Cs2KFeF6 [Fm-3m] was studied in r²SCAN, Reuss's bound at 300 K, where its bulk modulus (Reuss bound) at room temperature calculated with r²SCAN equals 34.7 GPa.

KGeNbO5 [Pnma] was studied in HSE06, where its calculated energy band gap equals 5.23 eV.

Within r²SCANh, of the electrons alone, at long wavelengths, Sr3Ta6Si4O26 [P-62m] is found to have an optical anisotropy Δn of 0.144 and an index of refraction of 1.899.

Within r²SCAN, harmonic, LiYMgWN4 [Pc] is found to have a softest optical mode frequency at the Γ point (r2SCAN, negative for an unstable mode) of 93 cm⁻¹, a highest zone-centre mode frequency from r²SCAN, neglecting LO–TO splitting of 903 cm⁻¹, a minimum r2SCAN phonon frequency at cell-doubling zone-boundary points (negative if imaginary) of 41 cm⁻¹, a frequency of the most unstable phonon mode from r2SCAN (negative, or 0 if all modes are stable) of 0 cm⁻¹, an upper limit of the r2SCAN phonon spectrum of 922 cm⁻¹ and a mean vibrational frequency from the r²SCAN functional of 395 cm⁻¹.

CdAlSbSe [R3m] (temperature: 300) was studied in r²SCAN+rVV10, where its c-axis lattice thermal conductivity at room temperature from the Boltzmann transport equation with r2SCAN equals 7.51 W/m-K.

ScNb2O [P4/nmm] was studied in r²SCAN, where its average volume per atom equals 14.8 Å³/atom.

Zn(OH)2·H2O [P1] was studied in HSE06, where its calculated energy band gap equals 5.31 eV.

Within HSE06, zinc diarsenide [I4122] is found to have a net spin moment of 0.00 μB per atom.